DFT results

r2SCAN+rVV10 run on Cs2CoS2 in Ibam finished: mh* (∥ c) = 1.5 m₀, b-axis hole mass mh,b = 18 m₀, hole mass along the a-axis = 20 m₀
r2SCAN+rVV10 run on C3H7MgNO7 in P2_12_12_1 finished: hole mass along the a-axis = 2.0 m₀, b-axis hole mass mh,b = 46 m₀
DFT (r2SCAN) run on Ag2PdF7 in C2/c finished: hole band mass in a direction inclined at 5° to [001] = 3.4 m₀, b-axis hole mass mh,b = 17 m₀, hole effective mass at 5° from the a* axis = 27 m₀
r2SCAN+rVV10 run on V2Se9 in C2/c finished: hole effective mass at 29° from the a* axis = 2.7 m₀, hole band mass in a direction inclined at 29° to [001] = 10 m₀, b-axis hole mass mh,b = 17 m₀
r2SCAN+rVV10 run on CsTlThCl6 in P-31c finished: ab-plane hole mass = 2.9 m₀, mh* (∥ c) = 1.8 m₀
r2SCAN+rVV10 run on CsRbMoSe4 in P2_1/m finished: b-axis hole mass mh,b = 0.59 m₀, valence-band hole effective mass at an angle of 4° to a = 1.1 m₀, hole effective mass at 4° from the c* axis = 20 m₀
r2SCAN+U run on Mn2FeGaO6 in P1 finished: hole mass 14° off the (010) normal = 1.1 m₀, hole band mass in a direction inclined at 24° to [001] = 4.2 m₀, valence-band hole effective mass at an angle of 10° to a = 5.2 m₀
DFT (r2SCAN) run on SrCaO2 in P4/mmm finished: ab-plane hole mass = 0.94 m₀, mh* (∥ c) = 4.2 m₀
r2SCAN+rVV10 run on CsRbNaSb in P-3m1 finished: ab-plane hole mass = 2.8 m₀, mh* (∥ c) = 2.8 m₀
DFT (r2SCAN) run on Ba2Cu2TeSeF2 in P4mm finished: ab-plane hole mass = 0.57 m₀
DFT (r2SCAN) run on CsGa3(SeO3)2F6 in P63mc finished: ab-plane hole mass = 11 m₀
r2SCAN+rVV10 run on AsBr5Cl6 in P-1 finished: valence-band hole effective mass at an angle of 7° to a = 4.3 m₀, effective mass of holes at an angle of 21° to [1−1−1] = 10 m₀, effective mass of holes at an angle of 22° to [11−1] = 17 m₀
DFT (r2SCAN) run on Ga2PoS4 in I4/m finished: ab-plane hole mass = 1.2 m₀, mh* (∥ c) = 1.0 m₀
DFT (r2SCAN) run on Rb3KCu2F9 in P-3m1 finished: ab-plane hole mass = 39 m₀
DFT (r2SCAN) run on Li4BiGaO6 in C2 finished: hole band mass in a direction inclined at 3° to [001] = 1.8 m₀, b-axis hole mass mh,b = 3.5 m₀, hole effective mass at 3° from the a* axis = 4.0 m₀
r2SCAN+rVV10 run on Cs2CuI2Br4 in I4/mmm finished: ab-plane hole mass = 0.75 m₀